a monoclinic Ag$_{2}$SiSe$_{3}$(0 1 0) slab [P2$_{1}$/c] (thickness t = 10.3 Å) was studied in DFT (PBEsol), where its surface energy equals 0.26 J/m2.
The (110) surface of Ca2LaNi [P4mm] (5.0 Å film) was studied in hybrid DFT (HSE06) (remark: doubtful: it includes the strain energy of another functional's geometry), where its surface energy equals 0.50 J/m2.
a hexagonal SrGaSi(11-20) slab [P-6m2] (thickness t = 16.6 Å) was studied in PET-OMAD-S (machine-learned potential), where its surface energy equals 0.79 J/m2.
a cubic SrSnF$_{6}$(0 0 1) slab [Fm-3m] (thickness t = 13.1 Å) was studied in DFT-LDA (remark: doubtful: it includes the strain energy of another functional's geometry), where its surface energy equals 0.34 J/m2.
The (001) surface of BaPt4In6 [I-42m] (10.0 Å film) was studied in DFT (r2SCAN), where its surface energy equals 1.04 J/m2.
a cubic LiTaRuSi(1 1 0) slab [F-43m] (thickness t = 10.6 Å) was studied in vdW-DF-cx (remark: doubtful: it includes the strain energy of another functional's geometry), where its surface energy equals 2.55 J/m2.
Within DFT (PBEsol), a rhombohedral Cu$_{7}$Al$_{6}$(10-11) slab [R-3m] (thickness t = 4.1 Å) is found to have a surface energy of 1.49 J/m2.
The (100) surface of Zr2IrPtSi2 [Pmn21] (5.8 Å film) was studied in SCAN+rVV10 (remark: doubtful: it includes the strain energy of another functional's geometry), where its surface energy equals 2.76 J/m2.
The (110) surface of V3Al [Fm-3m] (4.2 Å film) was studied in MS-PBEl (remark: doubtful: it includes the strain energy of another functional's geometry), where its surface energy equals 2.27 J/m2.
Within r2SCAN+D3(BJ), a tetragonal SrZnIn$_{2}$Sn(1 0 0) slab [I4mm] (thickness t = 9.5 Å) is found to have a surface energy of 0.71 J/m2.
Within HISS, an orthorhombic TlFeBr$_{3}$(0 1 0) slab [Pnma] (thickness t = 7.6 Å) (remark: doubtful: it includes the strain energy of another functional's geometry) is found to have a surface energy of 0.14 J/m2.
Within DFT (r2SCAN), a monoclinic V$_{5}$Al$_{2}$(1 0 0) slab [C2/m] (thickness t = 13.7 Å) is found to have a surface energy of 2.60 J/m2.
Within LAK, a rhombohedral Mg$_{2}$Pb$_{3}$S$_{4}$Se(11-20) slab [R-3m] (thickness t = 8.0 Å) (remark: doubtful: it includes the strain energy of another functional's geometry) is found to have a surface energy of 0.20 J/m2.
Within DFT (r2SCAN), a monoclinic Ti$_{2}$Mo$_{6}$Al(1 0 0) slab [C2/m] (thickness t = 12.1 Å) is found to have a surface energy of 3.35 J/m2.
a rhombohedral Y$_{4}$C$_{2}$Te(11-20) slab [R-3m] (thickness t = 9.2 Å) was studied in vdW-DF3-opt1 (remark: doubtful: it includes the strain energy of another functional's geometry), where its surface energy equals 1.22 J/m2.
an orthorhombic YRu$_{2}$CP(1 0 0) slab [Cmcm] (thickness t = 7.5 Å) was studied in r2SCAN+SOC (remark: doubtful: it includes the strain energy of another functional's geometry), where its surface energy equals 2.20 J/m2.
Within PET-OMAD-S (machine-learned potential), a monoclinic Mg$_{2}$IrZn$_{2}$(0 0 1) slab [C2/c] (thickness t = 9.9 Å) is found to have a surface energy of 1.32 J/m2.
Within hybrid DFT (HSE06), the (11-20) surface of RbTlI2 [R3m] (14.7 Å film) is found to have a surface energy of 0.12 J/m2.
Within hybrid DFT (HSE06), a tetragonal Cu$_{2}$PSe$_{4}$(1 0 1) slab [I-42m] (thickness t = 4.8 Å) (remark: doubtful: it includes the strain energy of another functional's geometry) is found to have a surface energy of 0.14 J/m2.
an orthorhombic Ga$_{2}$Al$_{3}$As$_{3}$Sb$_{2}$(1 0 0) slab [Imm2] (thickness t = 8.3 Å) was studied in DFT-LDA (remark: doubtful: it includes the strain energy of another functional's geometry), where its surface energy equals 0.76 J/m2.
an orthorhombic PtGeS(1 0 0) slab [Pca2$_{1}$] (thickness t = 5.9 Å) was studied in DFT (r2SCAN), where its surface energy equals 0.66 J/m2.
Within DFT (PBEsol), a tetragonal PtGaAl$_{4}$(1 1 0) slab [I4$_{1}$/amd] (thickness t = 6.3 Å) is found to have a surface energy of 1.33 J/m2.
a monoclinic PtCu$_{3}$Zn(0 0 1) slab [C2/m] (thickness t = 16.5 Å) was studied in DFT (PBEsol), where its surface energy equals 1.53 J/m2.
a tetragonal MnCo$_{3}$Ga$_{4}$(1 1 0) slab [P4/mmm] (thickness t = 3.9 Å) was studied in PET-OMat-S (machine-learned potential), where its surface energy equals 1.41 J/m2.
Within HISS, a tetragonal YNbSn(1 0 0) slab [P4/nmm] (thickness t = 10.4 Å) (remark: doubtful: it includes the strain energy of another functional's geometry) is found to have a surface energy of 1.60 J/m2.
Within hybrid DFT (HSE06), a tetragonal Nb$_{2}$MoNi(1 1 0) slab [P4/mmm] (thickness t = 4.5 Å) (remark: doubtful: it includes the strain energy of another functional's geometry) is found to have a surface energy of 2.30 J/m2.
Within DFT (r2SCAN), an o-LuFeO$_{3}$(0 0 1) slab (thickness t = 10.1 Å) is found to have a surface energy of 1.41 J/m2.
Within r2SCAN+SOC, an orthorhombic ordered Ba$_{0.75}$Sr$_{0.25}$(0 0 1) slab [Cmcm] (thickness t = 6.8 Å) (remark: doubtful: it includes the strain energy of another functional's geometry) is found to have a surface energy of 0.33 J/m2.
a monoclinic LaCoC$_{2}$(0 1 0) slab [Cc] (thickness t = 8.1 Å) was studied in DFT (PBEsol), where its surface energy equals 1.40 J/m2.
a tetragonal Sr$_{2}$CuFeO$_{3}$S(1 0 0) slab [P4/nmm] (thickness t = 3.8 Å) was studied in PBEsol+SOC (remark: doubtful: it includes the strain energy of another functional's geometry), where its surface energy equals 0.80 J/m2.
Within OFR2, a cubic ZrCoNiZn(1 1 0) slab [F-43m] (thickness t = 8.5 Å) (remark: doubtful: it includes the strain energy of another functional's geometry) is found to have a surface energy of 1.81 J/m2.
The (010) surface of Rb3LuF6 [C2/m] (13.1 Å film) was studied in r2SCAN+SOC (remark: doubtful: it includes the strain energy of another functional's geometry), where its surface energy equals 0.26 J/m2.